First-principles data

According to GFN1-xTB (tight binding), zinc-blende indium nitride (-3% biaxial strain parallel to (110)) has a strain energy Es of 12.77 meV atom⁻¹ and a mean biaxial stress (tension positive) of -4.019 GPa.
At the DFT-LDA level, Pb₃O₄ (red lead) (Pbam) (-0.75% biaxial strain parallel to (100)) shows a strain energy Es of 1.076 meV atom⁻¹ and a mean biaxial stress (tension positive) of -1.328 GPa.
According to PET-MAD-S 1.6 (machine-learned potential), AlN (P42/mnm) (-3% uniaxial strain along [110]) has a strain energy Es of 9.260 meV atom⁻¹ and a uniaxial stress σ (positive in tension) of -9.097 GPa.
At the GGA-PBEsol level, zincite (zinc oxide) (-3% biaxial strain parallel to (101̄0), zero out-of-plane strain) shows a strain energy Es of 22.20 meV atom⁻¹ and a mean biaxial stress (tension positive) of -10.65 GPa.
At the DFT-LDA level, BaMgOPo (P6₃mc) (+1% biaxial strain parallel to (0001)) shows a strain energy Es of 1.624 meV atom⁻¹ and a mean biaxial stress (tension positive) of 0.946 GPa.
According to r²SCAN, Ga₂S₂Se (Cc) (-3% biaxial strain parallel to (001), zero out-of-plane strain) has a strain energy Es of 11.32 meV atom⁻¹ and a mean biaxial stress (tension positive) of -2.880 GPa.
At the vdW-DF3-opt1 level, CsFH (C2/m) (uniaxial [100] strain of -1.5%) shows a strain energy Es of 0.720 meV atom⁻¹ and a uniaxial stress σ (positive in tension) of -0.713 GPa.
At the GGA-PBEsol level, LiZnN (lithium zinc nitride) (F4̄3m) (uniaxial [111] strain of -1%) shows a strain energy Es of 0.637 meV atom⁻¹ and a uniaxial stress σ (positive in tension) of -1.987 GPa.